DFT results

At the LAK level, a sheet of WMoS2Te2 in Cm (1 layer) (remark: doubtful) shows an E_vac − E_CBM of 3.03 eV.
At the HSE06@PBE level, the (110) surface plane of Pb₂SSe in P4/mmm, tetragonal (9.0 Å slab) shows an E_vac − E_CBM of 3.47 eV.
At the LDA level, a sheet of Mo2S3Se in Cm (1 layer) (remark: doubtful) shows an E_vac − E_CBM of 4.22 eV.
According to PBEsol, the (112̄0) surface plane of CuSbSr in P6₃/mmc, hexagonal (6.7 Å slab) has an E_vac − E_CBM of 3.57 eV.
According to PBE, the (112̄0) surface plane of GaO₃Sc in R3c, rhombohedral (7.8 Å slab) has an E_vac − E_CBM of 4.08 eV.
At the r2SCAN level, the (100) surface plane of PbSSnTe in Pmmn, orthorhombic (8.7 Å slab) shows an E_vac − E_CBM of 3.62 eV.
At the HSE06@PBE level, the (110) surface plane of B1 ClLi (3.6 Å slab) shows an E_vac − E_CBM of 1.56 eV.
According to PBE, the (110) surface plane of S₂Sn in I4̄2d, tetragonal (10.8 Å slab) has an E_vac − E_CBM of 5.09 eV. When S2Sn (P-3m1) is measured, the electron affinity is 4.2 eV.
According to PBE, the (10-10) surface of wurtzite ZnS in P63mc (13.3 Å film) has an E_vac − E_CBM of 3.82 eV. In the lab, ZnS (cubic, F-43m) shows an electron affinity of 3.9 eV (298 K).
At the r2SCAN+SOC level, a 2D sheet of PtSe₄Sn in C2/m, monoclinic (layer number N = 1) shows an E_vac − E_CBM of 4.68 eV.
According to r2SCAN, the (10-10) surface of wurtzite InN in P63mc (9.2 Å film) has an E_vac − E_CBM of 4.75 eV. In the lab, InN (P63mc) shows an electron affinity of 5.8 eV (approximate).
At the r2SCAN+D4 level, the (110) surface plane of CsCl-type ClK (7.9 Å slab) shows an E_vac − E_CBM of 0.80 eV. In the lab, ClK (Fm-3m) shows an electron affinity of 0.413 eV.
According to HSE06@PBE, the (001) surface of LiAgF4 in P21/c (12.1 Å film) has an E_vac − E_CBM of 7.53 eV.
At the HSE06@PBE level, the (001) surface of ZrNF in P21/c (5.3 Å film) shows an E_vac − E_CBM of 1.26 eV.
At the LDA level, the (10-10) surface of 4H-SiC in P63mc (10.7 Å film, hydrogen-capped) shows an E_vac − E_CBM of 2.33 eV.
According to LDA, the (010) surface plane of Cu₂InO₄Sc in C2/m, monoclinic (6.4 Å slab) has an E_vac − E_CBM of 3.94 eV.
According to r2SCAN, the (010) surface plane of C₃GeSi₄ in Cm, monoclinic (8.1 Å slab) has an E_vac − E_CBM of 4.24 eV.
At the r2SCAN level, the (100) surface plane of AlAsGa₂P₂ in I4̄m2, tetragonal (3.9 Å slab) shows an E_vac − E_CBM of 3.61 eV.
At the r2SCAN level, the (001) surface plane of scheelite-type GeO₄Th (14.3 Å slab) shows an E_vac − E_CBM of 2.51 eV.
At the HSE06@PBE level, the (112̄0) surface plane of ClMg₂P in P3m1, trigonal (9.9 Å slab) shows an E_vac − E_CBM of 3.26 eV.
At the PBE+D3(BJ) level, a 2D sheet of BrIS₂Sb₂ in Pmn2₁, orthorhombic (layer number N = 1) shows an E_vac − E_CBM of 3.84 eV.
At the LDA level, a sheet of WCrO6 in P4/n (1 layer) shows an E_vac − E_CBM of 8.58 eV.
At the PBE level, the (010) surface plane of Bi₂Na₂S₃Te in Cm, monoclinic (6.3 Å slab) shows an E_vac − E_CBM of 4.09 eV.
According to LDA, the (110) surface plane of Cs₂HgO₂ in I4/mmm, tetragonal (9.6 Å slab) has an E_vac − E_CBM of 1.94 eV.